DFT results

MgCdGe2P4 (I-4), +2.4% biaxial strain in the (001) plane by PBEsol → strain along the (001) plane normal -3.190 %
monoclinic ordered PbS0.5Se0.5 (#12) by rSCAN (remark: doubtful) → electron effective mass 0.16 mₑ